Simulation summary

orthorhombic SnIn3Au2Co2 in Pmm2, no. 25
functional: PBEsol
ρ_calc: 11.11 g cm⁻³
mean nearest-neighbour distance: 2.611 Å
lattice parameter along the a axis: 3.516 Å
unit cell dimension b: 4.027 Å
c-axis length: 10.29 Å
average distance from the Co site to its 9 nearest neighbors: 2.639 Å